Calculated properties

With HSE06 hybrid DFT, we obtain for Sr2Mn2SnO8 (C2/m) a sizes of the largest moments within atomic spheres (Mn) of 2.65 μB. Calculations on AgHg(SO4)2 (C2/m) with HSE06 hybrid DFT yield a sizes of the largest moments within atomic spheres (Ag) of 0.55 μB.